1. C18H12 (P21/c, monoclinic): r2SCAN+rVV10 enthalpy of formation 0.07 eV atom⁻¹
2. HoCu3Mn4O12 (Im-3, cubic): r2SCAN+U enthalpy of formation -1.87 eV atom⁻¹
3. PmTmCl3 (C2/m): r2SCAN+rVV10 enthalpy of formation -2.22 eV atom⁻¹
4. Na4La3YTe8 (R-3m, rhombohedral): r2SCAN+rVV10 enthalpy of formation -1.62 eV atom⁻¹
5. RbPbVO5 (C2/c): r²SCAN enthalpy of formation -1.91 eV atom⁻¹
6. Hf3TaC4 (Cmmm, orthorhombic): r²SCAN enthalpy of formation -1.02 eV atom⁻¹
7. Y6Al3S14 (P3, trigonal): r²SCAN enthalpy of formation -1.94 eV atom⁻¹
8. LaNbAsO (P4/nmm, tetragonal): r²SCAN enthalpy of formation -2.13 eV atom⁻¹
9. Hf5ZrIn6 (Cmmm, orthorhombic): r²SCAN enthalpy of formation -0.29 eV atom⁻¹
10. Na6O(AsO4)I (F-43m, cubic): r²SCAN enthalpy of formation -1.70 eV atom⁻¹
11. AgSbSe2 (C2/c, monoclinic): r2SCAN+rVV10 enthalpy of formation -0.23 eV atom⁻¹; vs measured: AgSbSe2 (Fm-3m): formation enthalpy = -91 kJ/mol (298 K, EMF)
12. Sc14ZrAl (Amm2, orthorhombic): r²SCAN enthalpy of formation 0.00 eV atom⁻¹
13. LuFe2O4 (P1, triclinic): r2SCAN+U enthalpy of formation -2.42 eV atom⁻¹
14. ScCu4Ga2 (R-3m, rhombohedral): r²SCAN enthalpy of formation -0.23 eV atom⁻¹
15. CrCoRh6 (P4/mmm): r²SCAN enthalpy of formation -0.07 eV atom⁻¹
16. Ca2Cu4Zn3Al (P-4m2, tetragonal): r²SCAN enthalpy of formation -0.19 eV atom⁻¹
17. Ba4SnSb (I41/amd): r²SCAN enthalpy of formation -0.92 eV atom⁻¹
18. La8C3NCl4 (R-3m, rhombohedral): r²SCAN enthalpy of formation -1.42 eV atom⁻¹
19. TlLaSe2 (P63/mmc, hexagonal): r2SCAN+rVV10 enthalpy of formation -1.64 eV atom⁻¹
20. Ba2GaSnAs (P21/m): r2SCAN+rVV10 enthalpy of formation -0.94 eV atom⁻¹
21. La3AcCu2O8 (P4mm, tetragonal): r²SCAN enthalpy of formation -2.85 eV atom⁻¹
22. Tl2SrPaBr8 (P2/m): r2SCAN+rVV10 enthalpy of formation -1.57 eV atom⁻¹
23. La3Rh3Zn (Cmcm, orthorhombic): r²SCAN enthalpy of formation -0.73 eV atom⁻¹
24. BaFeAl4 (Pmma, orthorhombic): r²SCAN enthalpy of formation -0.21 eV atom⁻¹
25. BaCaMg2In2 (P-3m1, trigonal): r²SCAN enthalpy of formation -0.42 eV atom⁻¹
26. C2H12Cl4N4O2OsS2 (P-4, tetragonal): r2SCAN+rVV10 enthalpy of formation -0.58 eV atom⁻¹
27. Zr10Ge7 (P-31m, trigonal): r²SCAN enthalpy of formation -0.88 eV atom⁻¹
28. Sc5Zr (Amm2, orthorhombic): r²SCAN enthalpy of formation 0.01 eV atom⁻¹
29. Zr4NbGa3 (I4/mcm, tetragonal): r²SCAN enthalpy of formation -0.58 eV atom⁻¹
30. La4SbAsSe2 (P2/m, monoclinic): r2SCAN+rVV10 enthalpy of formation -1.99 eV atom⁻¹
31. Li4B9S9 (P-1, triclinic): r²SCAN enthalpy of formation -0.78 eV atom⁻¹
32. AgGa3Al3 (P-1, triclinic): r²SCAN enthalpy of formation 0.10 eV atom⁻¹